Calculated properties

amorphous In-Zn oxide (In:Zn = 1:1), metal atom (of those within 4 Å) whose 1s level changes most at an O vacancy (charge +2); HSE06 on r2SCAN geometries (remark: such values missed their lab check; a learned potential made the glass; some sites include a lasting rearrangement of the glass); ⁶⁷Zn nuclear quadrupole coupling constant C_Q (mean absolute value, 17 sites with Zn in that position): 40.0 MHz; smallest magnitude of C_Q = e²qQ/h for ⁶⁷Zn among 17 sites where the species is Zn: 10.5 MHz; largest absolute ⁶⁷Zn quadrupole coupling constant C_Q among 17 sites occupied by Zn: 56.1 MHz; 1σ spread in the magnitude of C_Q(⁶⁷Zn) across 17 Zn sites: 15.9 MHz; mean magnitude of the nuclear quadrupole coupling constant C_Q of ⁶⁷Zn over the 7 sites bonded to 3 O: 54.3 MHz; mean magnitude of the nuclear quadrupole coupling constant C_Q of ⁶⁷Zn over the 10 sites bonded to 4 O: 30.1 MHz
N vacancy complexed with added chlorine near the interface of a Si3N4 film with its Si(001) substrate, 0.1 Å into the Si from interface 1; DFT (r2SCAN) (remark: one site in one model; the defect moves or rebonds away from this site; includes a wider rearrangement of the stack; not checked against measurements); passivation energy relative to Cl2 molecules (negative if exothermic) with the Fermi level at Si midgap: -2.54 eV; ΔE_rxn for passivation (HCl in, 1/2 H2 out, EF at Si midgap, neg. = exothermic): -1.58 eV
fluorinated α-Al2O3(0001), with 10.2 F per nm², ligand transfer F* + SiCl4 → Cl* + SiFCl3, which hands Cl to a top Al atom (originally bonded to 2 O and 2 F; already with 1 Cl in place of as many F), 1.37 nm² cell; ωB97M-V//r2SCAN+rVV10 (remark: r2SCAN+rVV10 missed its lab check on barriers; a lower path may exist; the starting surface has a lower form); reaction barrier with respect to the adsorbed reactant: 1.70 eV; transition-state energy relative to the separated reactants: 1.30 eV; reverse activation barrier relative to the adsorbed products: 0.99 eV
trimolybdenum silicide [Pm-3n, No. 223], vacancy-mediated migration of Sn, on Mo's site, paired with a vacancy of Mo; optB86b-vdW on r2SCAN geometries (remark: not checked against measurements; an upper bound; activation energies built on it missed their lab check); migration energy along [010]: 3.35 eV; upper bound on the migration barrier for three-dimensional diffusion: 3.58 eV; energy of the highest solute–vacancy exchange transition state above the lowest-energy solute–vacancy pair: 1.87 eV
rock-salt lead monosulfide, Bi_Pb; DD-RSH-CAM; nearest-neighbour Bi–S distance, charge state +1: 2.81 Å; Δr(Bi) from the lattice site, q = +1: 0.01 Å
clean (110) facet of NiAl, ordered monolayer of the phosphonic acid C12H27O3P (R-PO(OH)2 → RPO3* + H2, R = dodecyl); rev-vdW-DF2 (remark: not checked against measurements; a small difference, which magnifies errors; at one density or more, the molecules pull a cation off the surface, and may etch it); reaction energy per additional molecule as coverage goes from 3.46 to 4.33 nm⁻² (negative if favourable): -0.4 eV
zinc-blende gallium monophosphide, Vac_P, charge +3, atom: Ga with 3 P at 2.29 Å, 2.9 Å from the defect; r2SCAN ΔSCF (remark: such values missed their lab check, which had only other elements; one k-point can split like atoms by about 0.3 eV; less sure, as charge may have moved towards the hole); Ga 2p XPS chemical shift relative to the defect-free host: 1.40 eV; final-state contribution to the Ga 2p core-level shift relative to the perfect crystal: -0.06 eV
bare Ir(111), ordered monolayer of the alcohol C4H10O (R-OH → RO* + ½ H2, R = butyl), 5.24 molecules per nm², 1 per cell; rev-vdW-DF2 (remark: this kind of calculation missed its lab check; such tilts were far too large); chain tilt angle from the surface normal: 30 degrees
scission of surface-bound CHCHCCHCHCHCC into surface-bound CHCCHCHCHCC and CH on Rh(100); harmonic transition-state theory on r2SCAN+rVV10//rev-vdW-DF2 (remark: the same calculation in rev-vdW-DF2 missed its lab check on barriers); log10(k1/s⁻¹), forward step, T = 200 °C: 1.7; log10(k1/s⁻¹), forward step, T = 300 °C: 3.8; log10(k1/s⁻¹), forward step, T = 400 °C: 5.3; log10 of the reverse reaction rate per site in s⁻¹ at unit coverages and 300 °C: -2.8
wurtzite AlN with Mg on 16.7% of the cation sites and Hf on 16.7% of the cation sites, (0001) film at 0% biaxial strain, one quasi-random Al32Mg8Hf8N48 cell, uniform polarization reversal through the layered hexagonal structure; DFT (r2SCAN) (remark: the same calculation in r2SCAN+rVV10 missed its lab check; real films switch at far lower fields); forward intrinsic coercive field (maximum-slope estimate from the switching path): 24.6 MV/cm; intrinsic coercive field for backward switching, from the steepest slope of the energy path: 24.2 MV/cm
hydroxylated m-HfO2(001) with 7.6 bridging OH/nm², band of the O-H stretch of weakly hydrogen-bonded OH bonded to two Hf (the higher in wavenumber of 2 such; one mode per cell) at the reacting site after the step O-H* + (O)2HfCl2* → (O)3HfCl* + HCl (earlier: HfCl4 binds at O-H and loses Cl as HCl, then the grafted group loses Cl as HCl to another O-H; one surface proton had also moved), 1.1 nm² cell; r2SCAN+rVV10 (remark: such values missed their lab check in r2SCAN+rVV10; the product may have lower forms; rough for a hydrogen-bonded group); anharmonic vibrational frequency in the Morse approximation: 3528 cm^-1
Al3Hf [I4/mmm], free-standing 2.96 nm thick (101) film, D022 structure, 33 atomic layers, both faces Al-terminated and cut 0.90 Å above the next Al layer; DFT (r2SCAN) (remark: partly reconstructed from the ideal cut); relaxed interlayer distance between layers 1 and 2 from the top: 0.809 Å; relaxed interlayer distance between layers 2 and 3 from the top: 0.723 Å; relaxed interlayer distance between layers 3 and 4 from the top: 1.058 Å
3C-SiC [F-43m], Y on Si's site, charge +1, 2 unpaired electrons, no free-carrier scattering, 1e20 defects/cm³; PBEsol (partly with r2SCAN force constants) + T-matrix and Boltzmann transport (remark: the same calculation in r2SCAN missed its lab check on dopants that give free carriers; leaves out scattering by the defect's spin or reorientation; may not be converged in the phonon mesh; from a small supercell, whose images affect the defect strongly); κL (300 K, defect mass perturbation only): 222 W/mK
reaction MoO2Br2* + SiI3* → MoO2Br* + SiBrI3* on Si-terminated hexagonal MoSi2(10-11); harmonic transition-state theory on RPBE//rev-vdW-DF2 (remark: the surface itself rearranges; close to its periodic image, so may depend on the cell's size; further bonds break past the saddle); log10 of the reverse reaction rate per site in s⁻¹ at unit coverages and 300 °C: 4.4
decomposition of adsorbed Ru(acac)3 to adsorbed Ru(acac)2 and adsorbed acetylacetonate on the ruthenium (10-15) surface precovered with 5.9 aluminum atoms per square nanometer, 1.69 nm² cell, acac: acetylacetonate; RPBE//rev-vdW-DF2 (remark: a lower path, on which other bonds change too, may exist; the reactant is unbound in this method, so this means little); activation barrier relative to the adsorbed reactant: 1.72 eV
Si-O bond breaking by OH⁻(aq) in SiO2 modeled as a SiF3-OSiH3 cluster, 4 further explicit waters, etchant at 1 mol/L, associative path; PBE0-D3(BJ)/SMD//B3LYP-D4 (remark: this method missed its lab check); Gibbs energy change from the separated reactants to the fifth transition state (Si–O bond rupture) at 25 °C: -16.7 kJ/mol; Gibbs free energy change from the separated reactants to the product complex at 25 °C: -61.7 kJ/mol